Computed values

* amorphous In-Zn-O with In:Zn = 1:1, Zn atom (bonded to 4 O; 2.74 Å from the defect) at an O vacancy (charge 0; the missing O was bonded to 1 In and 3 Zn; nearest metals Zn at 1.5 Å, Zn at 1.7 Å, Zn at 1.7 Å, Zn at 2.7 Å and In at 3.0 Å): r2SCAN (remark: not checked against measurements; a learned potential made the glass; it may ionize in a larger cell; includes a lasting rearrangement of the glass; with the core hole its sign may differ) initial-state Zn 1s binding-energy shift (relative to its element's mean in the defect-free film) -0.22 eV, initial-state Zn 1s binding-energy shift (relative to the same atom without the defect) -0.34 eV
* process PtF4(g) + e⁻ → PtF3(g) + F⁺(g) + 2e⁻: r2SCAN-D4//ωB97X-D3(BJ) (remark: not checked against measurements) thermochemical threshold energy at 0 K 21.09 eV
* amorphous In-Zn oxide (In:Zn = 1:2), 24 In atoms, defect-free, quenched sample 1: LAK on r2SCAN geometries (remark: such values missed their lab check, which had only other elements; a learned potential made the glass) mean size of the quadrupole coupling C_Q of ¹¹⁵In (over all) 203 MHz, mean size of the quadrupole coupling C_Q of ¹¹⁵In (over the 13 bonded to 5 O) 208 MHz, mean size of the quadrupole coupling C_Q of ¹¹⁵In (over the 11 bonded to 6 O) 197 MHz
* amorphous Ga-Zn-O with Ga:Zn = 1:1, O atom (bonded to 1 Ga and 2 Zn at 1.86 to 1.93 Å), quenched, defect-free, sample ID 2: LAK on r2SCAN geometries (remark: such values missed their lab check; a learned potential made the glass) quadrupole coupling C_Q of ¹⁷O 4.41 MHz
* amorphous In-Ga-O with In:Ga = 2:1, O atom (bonded to 3 In at 2.09 to 2.14 Å), quenched, defect-free, sample ID 2: LAK on r2SCAN geometries (remark: such values missed their lab check; a learned potential made the glass) quadrupole coupling C_Q of ¹⁷O -2.82 MHz
* a-In–Ga–Zn–O with cation ratio In:Ga:Zn = 2:1:1, Zn atom (bonded to 4 O; 3.92 Å from the defect) at interstitial H (charge -1; as a hydroxyl; nearest metals Ga at 2.3 Å, Zn at 2.5 Å, In at 2.7 Å, In at 2.8 Å and Zn at 2.8 Å): LAK on r2SCAN geometries (remark: such values missed their lab check; a learned potential made the glass; it may ionize in a larger cell; metals trap two of the electrons, and in HSE06 such forms are almost never as stable as charge +1; includes a lasting rearrangement of the glass) quadrupole coupling C_Q of ⁶⁷Zn -12.6 MHz
* polar orthorhombic ZrO2 whose cation sites are 3.12% Al and 3.12% Gd, with 1.56% of the O sites vacant to compensate, unstressed, one Zr30AlGdO63 SQS, +P to −P along the lowest unconstrained path located, 32 f.u. switched: r2SCAN+rVV10 (remark: not checked against measurements) switching barrier 13.5 meV per formula unit
* Ti2AlN (space group P63/mmc), vacancy-assisted Si migration, substitutional on the Al site, paired with V_Al: r2SCAN Bader charge of Si (in the lowest state) -1.64 e, magnetic moment of Si (in the lowest state) 0.01 μB, relaxation volume (in the lowest state) -4.5 Å³, shortest Si-Ti distance (in the lowest state) 2.73 Å, shortest Si-Al distance (in the lowest state) 2.94 Å
* the gas-phase dissociative electron attachment e⁻ + triazole → C2H2N3 (SMILES C1=NC=N[N]1) + H⁻, parent molecule: 1,2,4-triazole: r2SCAN-D4//ωB97X-D3(BJ) (remark: not checked against measurements) thermochemical threshold energy at 0 K 3.87 eV
* attack of the F⁻ ion on SiH(SiH3)2–Cl (a cluster mimicking halogen-etched silicon) with Si–Cl bond cleavage under aqueous conditions, 3 additional explicit H₂O, etchant at 1 mol L⁻¹, associative reaction path: DLPNO-CCSD(T)/CBS//B3LYP-D4 plus ωB97M-V/SMD solvation (remark: this method missed its lab check; no saddle was found, so a constrained structure stands in for it; in ωB97M-V/SMD it lies below a neighboring minimum, so is no barrier from that side) Gibbs energy of the first transition state relative to the separated reactants (Si-F forms, 25 °C) 33.8 kJ/mol
* CH2CCHCHCHCHCHCH adsorbed on Al-terminated θ-CuAl2(001): rev-vdW-DF2 net Bader charge on the adsorbate -4.10 e, work function change on adsorption (one adsorbate per 1.46 nm²) -0.02 eV, highest harmonic wavenumber of the adsorbate 3018 cm-1
* the gas-phase reaction AlF2Cl → AlF2 + Cl: a collision-limit estimate on ωB97M-V//PBE0-D3(BJ) (remark: not checked against measurements) log10 of an upper bound on the high-pressure rate constant in s⁻¹ (200 °C) -37.5, log10 of an upper bound on the high-pressure rate constant in s⁻¹ (300 °C) -28.0, log10 of an upper bound on the high-pressure rate constant in s⁻¹ (400 °C) -21.4